First-principles data

Compound, Symmetry, System, Functional, Result
Al2IrLu, Cmcm, -, DFT (r2SCAN), density 9.597 g/cm³; mean distance to the nearest neighbour 2.600 Å; lattice constant a 4.141 Å; lattice constant b 9.915 Å; lattice constant c 7.098 Å; mean distance from Ir to its 9 nearest neighbours 2.680 Å
YLuNi4Sb2, P-3m1, 2 + 2 superlattice, DFT (r2SCAN), density 9.020 g/cm³; mean distance to the nearest neighbour 2.636 Å; lattice constant a 4.258 Å; lattice constant c 17.40 Å; mean distance from Y to its 14 nearest neighbours 3.069 Å; mean distance from Lu to its 14 nearest neighbours 3.017 Å
Rh2Ag, P-3m1, -, DFT (r2SCAN), density 11.72 g/cm³; mean distance to the nearest neighbour 2.661 Å; lattice constant a 2.733 Å; lattice constant c 6.870 Å; mean distance from Rh to its 12 nearest neighbours 2.738 Å
Ag4FeHf, F-43m, -, DFT (PBEsol), density 10.63 g/cm³; mean distance to the nearest neighbour 2.787 Å; lattice constant a 7.465 Å; mean distance from Ag to its 6 nearest neighbours 2.639 Å
In2H2SeS, P-1, 2 + 2 superlattice, HSE06+D3, density 3.969 g/cm³; mean distance to the nearest neighbour 1.968 Å; lattice constant a 3.952 Å; lattice constant b 3.952 Å; lattice constant c 21.20 Å; mean distance from Se to its 3 nearest neighbours 2.623 Å
Zr2Ta2Pt4SiGe3, Pm, 1 + 1 superlattice, DFT (r2SCAN), density 13.34 g/cm³; mean distance to the nearest neighbour 2.542 Å; lattice constant a 6.550 Å; lattice constant b 3.936 Å; lattice constant c 7.585 Å; β of the conventional cell 90.08 °
VNbC2, Pmmn, 2 + 2 superlattice, DFT (r2SCAN), density 6.861 g/cm³; mean distance to the nearest neighbour 2.120 Å; lattice constant a 3.063 Å; lattice constant b 4.344 Å; lattice constant c 6.107 Å; mean distance from Nb to its 6 nearest neighbours 2.198 Å
AgCu2, Cmcm, -, DFT (r2SCAN), density 9.656 g/cm³; mean distance to the nearest neighbour 2.591 Å; lattice constant a 3.671 Å; lattice constant b 11.49 Å; lattice constant c 3.831 Å; mean distance from Ag to its 12 nearest neighbours 2.689 Å
ScLuH2Br4, P-3m1, 2 + 2 superlattice, r2SCAN+D3(BJ), density 5.580 g/cm³; mean distance to the nearest neighbour 2.464 Å; lattice constant a 3.656 Å; lattice constant c 27.84 Å; mean distance from Lu to its 3 nearest neighbours 2.111 Å; mean distance from Sc to its 3 nearest neighbours 2.111 Å
Ru2V3Nb3, C2/m, 2 + 2 superlattice, DFT (r2SCAN), density 8.748 g/cm³; mean distance to the nearest neighbour 2.601 Å; lattice constant a 8.816 Å; lattice constant b 6.246 Å; lattice constant c 8.737 Å; β of the conventional cell 90.06 °
TiRbKCl5, Pmm2, 2 + 2 superlattice, DFT (r2SCAN), density 2.416 g/cm³; mean distance to the nearest neighbour 2.669 Å; lattice constant a 4.774 Å; lattice constant b 7.095 Å; lattice constant c 14.19 Å; mean distance from Rb to its 10 nearest neighbours 3.500 Å
InCu4Y, F-43m, -, DFT (r2SCAN), density 8.201 g/cm³; mean distance to the nearest neighbour 2.681 Å; lattice constant a 7.185 Å; mean distance from Cu to its 6 nearest neighbours 2.540 Å